Calculated properties

TaMn2Fe6 intermetallic (Imm2), (021) surface
functional: r2SCAN
surface energy per unit area: 2.41 J/m^2

Ti4ON4 (Cmcm), (001) surface
functional: r2SCAN
surface energy per unit area: 1.10 J/m^2

Ti2MnIn intermetallic (Fm-3m), (100) surface
functional: r2SCAN
surface energy per unit area: 1.49 J/m^2

Mn3IrB (Pm-3m), (100) surface
functional: r2SCAN
surface energy per unit area: 0.98 J/m^2

Ga8BiAs6N (F-43m), (110) surface
functional: r2SCAN
surface energy per unit area: 0.42 J/m^2

La2O2Se (I4/mmm), (103) surface
functional: r²SCAN+rVV10
surface energy per unit area: 0.88 J/m^2

strontium thorium hydride (SrTh2H6) (Immm), (031) surface
functional: r2SCAN
surface energy per unit area: 0.85 J/m^2

titanium nitride (Ti3N) (P6_322), (10-10) surface
functional: r2SCAN
surface energy per unit area: 2.39 J/m^2

gold arsenide (AuAs3) (I-42d), (211) surface
functional: r²SCAN+rVV10
surface energy per unit area: 0.44 J/m^2

LiBC2O6 (C2), (010) surface
functional: r2SCAN
surface energy per unit area: 0.67 J/m^2

cobalt nickel aluminum silicide (Co3NiAlSi3) (P1), (231) surface, spin-unpolarized
functional: r2SCAN
surface energy per unit area: 2.30 J/m^2

R8 germanium, (10-10) surface
functional: r2SCAN
surface energy per unit area: 0.82 J/m^2
experiment: Ge (Fd-3m): surface energy 1.06 J/m² ({111} implied)

scandium manganese aluminum silicide (ScMnAl2Si2) (P6_3/mmc), (10-12) surface
functional: r2SCAN
surface energy per unit area: 1.61 J/m^2

Cs2MgGe4 (F-43m), (331) surface
functional: r2SCAN
remark: may be polar
surface energy per unit area: 0.42 J/m^2

CNCl (Pmmn), (100) surface
functional: r²SCAN+rVV10
surface energy per unit area: 0.12 J/m^2

BiCoO3 (bismuth cobaltite) (Pnma), (120) surface, spin-unpolarized
functional: r2SCAN
surface energy per unit area: 1.27 J/m^2

BeB4O6(OH)2 (P2_1), (001) surface
functional: r2SCAN
surface energy per unit area: 0.79 J/m^2

barium gold antimonide (Ba5AuSb3) (P6_3/mcm), (30-34) surface
functional: r2SCAN
surface energy per unit area: 0.51 J/m^2

Li2Fe2Ru2O9 (P3c1), (01-11) surface
functional: r2SCAN
remark: may be polar
surface energy per unit area: 1.41 J/m^2

iron iridium boride (FeIr2B) (P6_3/mmc), (10-12) surface
functional: r2SCAN
surface energy per unit area: 2.32 J/m^2

NbMn4P5 (P-6m2), (10-11) surface
functional: r2SCAN
remark: perhaps lowered by a distortion
surface energy per unit area: 1.43 J/m^2

Nb2Se3 (P21/m), (10-1) surface
functional: r2SCAN
surface energy per unit area: 0.15 J/m^2

chromium vanadium telluride (Cr2VTe3) (P6_3/mcm), (10-10) surface
functional: r²SCAN+rVV10
surface energy per unit area: 0.75 J/m^2

tungsten beryllium carbide (W2Be2C3) (P6_3/mmc), (0001) surface
functional: r2SCAN
surface energy per unit area: 1.39 J/m^2